Rb2LaLuTe4 in P2/m was studied in MS1, where its direction-averaged hole mass mh (harmonic mean) equals 0.434 m_0.

C4H5NO4S in P-1 was studied in rVV10, where its calculated minimum direct energy gap equals 3.538 eV.

AlZn4Cu5 in P4/mmm was studied in HSE06, where its DOS near EF (about ±0.2 eV) equals 0.185 states/eV per atom.

Al8As3Sb5 in R3m (at 2 GPa) was studied in GGA-PBEsol, where its conduction-band effective mass equals 0.18 m_0.

Within GGA-PBEsol, NiPt3Fe4 in Pmmm is found to have a volume of 12.8 A^3/atom.

PbMg2H6 in P-31m was studied in r²SCAN, where its conduction-band effective mass equals 0.31 m_0.

Within GGA-PBEsol, InAgSr in P-62m is found to have a volume of 26.1 A^3/atom.

ScP in P6_3/mmc was studied in r²SCAN, where its DOS near EF (about ±0.2 eV) equals 0.120 states/eV per atom, its G_VRH equals 69.07 GPa, its E_Hill equals 168.8 GPa, its second-order elastic constant C11 equals 173.0 GPa, its second-order elastic constant C12 equals 59.94 GPa and its second-order elastic constant C13 equals 52.75 GPa.